First-principles data

clean Ru(0001) surface, reaction MoCl5 → MoCl4* + Cl* at a full inhibitor layer of butanal (bound by butanal → C4H7O* + ½ H2; 3.8 per nm²), less one molecule per cell,, 1.57 nm² cell / rev-vdW-DF2//r2SCAN+rVV10 (remark: not checked against measurements; from a constrained structure, not a true saddle; the inhibitors move aside, over an unknown barrier) / ΔE‡ relative to the separated reactants -3.45 eV / ΔE‡ (from the adsorbed state) 0.18 eV / E_TS(inhibited) − E_TS(uninhibited), each at its best site 1.63 eV
amorphous Si3N4 surface with 4.3 NH2 nm⁻² and 4.3 NH nm⁻², reaction N-H* + Ru(EtCp)2 → N-Ru(EtCp)* + EtCpH (Ru(EtCp)2 = bis(ethylcyclopentadienyl)ruthenium) at a full inhibitor layer of dichlorodimethylsilane (bound by SiMe2Cl2 + H* → SiC2H6Cl* + HCl; 2.6 per nm²), less one molecule per cell,, 1.16 nm² cell / r2SCAN+rVV10 (remark: not checked against measurements; its edge-sharing tetrahedra may be unusually reactive; one patch of a glass that a learned potential made; the slab has a lower form) / ΔE‡ relative to the separated reactants 1.90 eV / ΔE‡ (from the adsorbed state) 2.82 eV / E_TS(inhibited) − E_TS(uninhibited), each at its best site 0.28 eV / ΔE, separated reactants → adsorbed products 0.88 eV / reaction energy including product desorption, relative to the separated reactants 1.99 eV
clean Mo(110) surface, reaction Mo(cht)(CO)3 → Mo(cht)(CO)3* (between the inhibitors; Mo(cht)(CO)3 = tricarbonyl(cycloheptatriene)molybdenum) at a full inhibitor layer of (dimethylamino)trimethylsilane (bound by SiMe3(NMe2) → SiC5H14N* + ½ H2; 2.0 per nm²), 1.54 nm² cell / optB88-vdW//r2SCAN+rVV10 (remark: not checked against measurements; the inhibitors move aside, over an unknown barrier; the top may be a constrained point on the way into the layer) / ΔE‡ relative to the separated reactants -0.18 eV / ΔE‡ (from the adsorbed state) 0.56 eV
OH-terminated amorphous SiO2 (4.1 OH nm⁻²), reaction O-H* + MoO2Cl2 → O-MoO2Cl* + HCl at a full inhibitor layer of trimethoxy(propyl)silane (bound by Si(nPr)(OMe)3 + H* → SiC5H13O2* + CH4O; 2.8 per nm²), 1.45 nm² cell / r2SCAN+rVV10 (remark: not checked against measurements; one patch of a glass that a learned potential made; the slab has a lower form) / ΔE‡ relative to the separated reactants 0.90 eV / ΔE‡ (from the adsorbed state) 1.33 eV / ΔE, separated reactants → adsorbed products 0.86 eV / reaction energy including product desorption, relative to the separated reactants 0.54 eV
bare Cu(111), reaction Zr(NMe2)4 → C8H23N4Zr* + H* (by C-H scission; Zr(NMe2)4 = tetrakis(dimethylamido)zirconium) at a full inhibitor layer of acetic acid (bound by AcOH → C2H3O2* + ½ H2; 6.7 per nm²), less one molecule per cell,, 1.48 nm² cell / optB88-vdW//r2SCAN+rVV10 (remark: not checked against measurements; an unconfirmed saddle; the inhibitors move aside, over an unknown barrier) / ΔE‡ relative to the separated reactants -0.51 eV / ΔE‡ (from the adsorbed state) 0.48 eV / E_TS(inhibited) − E_TS(uninhibited), each at its best site 0.35 eV
bare W(110), reaction Hf(NMe2)4 → C8H23HfN4* + H* (by C-H scission; Hf(NMe2)4 = tetrakis(dimethylamido)hafnium) at a full inhibitor layer of 1,2-ethanedithiol (bound by ethanedithiol → C2H4* + 2 S* + H2; 2.0 per nm²), less one molecule per cell,, 1.48 nm² cell / optB88-vdW//r2SCAN+rVV10 (remark: not checked against measurements) / ΔE‡ relative to the separated reactants -1.11 eV / ΔE‡ (from the adsorbed state) 0.34 eV / E_TS(inhibited) − E_TS(uninhibited), each at its best site 1.81 eV / ΔE, separated reactants → adsorbed products -1.40 eV
clean Co(0001) surface, reaction Ru(EtCp)(NC4H4) → C11H12NRu* + H* (by C-H scission; Ru(EtCp)(NC4H4) = (ethylcyclopentadienyl)(pyrrolyl)ruthenium), 0.84 nm² cell / r2SCAN+rVV10 (remark: this method missed its lab check on barriers; a higher saddle may lie on the way; crowded by its periodic images) / ΔE‡ relative to the separated reactants -1.57 eV
bare (100) face of TiN, reaction [C5H7O2]* + Mo(NMe2)4 → NMe2* + [C5H7O2]Mo(NMe2)3* (Mo(NMe2)4 = tetrakis(dimethylamido)molybdenum) at a full inhibitor layer of acetylacetone (enol) (bound by Hacac → C5H7O2* + ½ H2; 3.4 per nm²), less one molecule per cell,, 1.78 nm² cell / rev-vdW-DF2//r2SCAN+rVV10 (remark: not checked against measurements; an unconfirmed saddle; other bonds change too) / ΔE‡ relative to the separated reactants 2.14 eV / ΔE‡ (from the adsorbed state) 2.59 eV
OH-terminated amorphous HfO2 (6.7 OH nm⁻²), reaction C6H11O* + H2 → C6H12O + H* at a full inhibitor layer of 3-hexyne (bound by hexyne + H* → C6H11*; 2.5 per nm²), 1.19 nm² cell / r2SCAN+rVV10 (remark: this method missed its lab check on layers' densities and losses; a lower path may exist; one patch of a glass that a learned potential made; the reference surface relaxed to a lower form) / ΔE‡ relative to the separated reactants 1.52 eV
OH-terminated amorphous Al2O3 (7.2 OH nm⁻²), reaction [C6H5S]* + MoO2Cl2 → Cl* + [C6H5S]MoO2Cl at a full inhibitor layer of benzenethiol (bound by PhSH + OH* → C6H5S* + H2O; 2.7 per nm²), 1.11 nm² cell / HSE06-D3(BJ)//r2SCAN+rVV10 (remark: not checked against measurements; from a constrained structure, not a true saddle; one patch of a glass that a learned potential made; the slab has a lower form) / ΔE‡ relative to the separated reactants -1.16 eV / ΔE‡ (from the adsorbed state) 0.27 eV
Si32C16O48H32 model of organosilicate glass (SiCOH) in which one bridge in four is CH2, reaction Si-C + H2 → Si-H + H-C of one molecule with one Si-C bond, at one 1.87 Å bond picked as typical, with the attacked Si bonded to 1 O and 3 C, and the leaving C to 2 H and 2 Si at angles of 109°, 110° and 116° to the bond / rev-vdW-DF2 on r2SCAN+rVV10 geometries (remark: barely checked against measurements; the glass is a bond-switching model; other bonds change too; probably about 0.2 eV too low, to judge by coupled cluster on molecules) / energy of the transition state with respect to the separated reactants (free molecule and glass) 3.01 eV / activation energy E_a from the lowest-energy pre-reaction state at the bond 3.09 eV
OH-terminated amorphous Ta2O5 (4.7 OH nm⁻²), reaction Ru(tmm)(CO)3 → Ru(tmm)(CO)2* + CO (Ru(tmm)(CO)3 = tricarbonyl(trimethylenemethane)ruthenium) at a full inhibitor layer of ethanol (bound by EtOH + OH* → C2H5O* + H2O; 4.7 per nm²), 1.27 nm² cell / r2SCAN+rVV10 (remark: not checked against measurements; a surface atom is drawn up, over an unknown barrier; from a constrained structure, not a true saddle; one patch of a glass that a learned potential made; the slab has a lower form) / ΔE‡ relative to the separated reactants 3.13 eV / ΔE‡ (from the adsorbed state) 3.66 eV / E_TS(inhibited) − E_TS(uninhibited), each at its best site 2.44 eV
a-SiCN:H with 39 at.% H (modeled as Si36N22C28H54), reaction Si-H + H2 → Si-H + H2 of one molecule with one Si-H bond, at one 1.48 Å bond picked for a low transition state, with the attacked Si bonded to 1 H and 3 C, and the leaving H to 1 Si / rev-vdW-DF2 on r2SCAN+rVV10 geometries (remark: barely checked against measurements; the glass is a bond-switching model; other bonds change too; probably about 0.2 eV too low, to judge by coupled cluster on molecules; the highest of 2 saddles) / energy of the transition state with respect to the separated reactants (free molecule and glass) 1.71 eV / activation energy E_a from the lowest-energy pre-reaction state at the bond 1.48 eV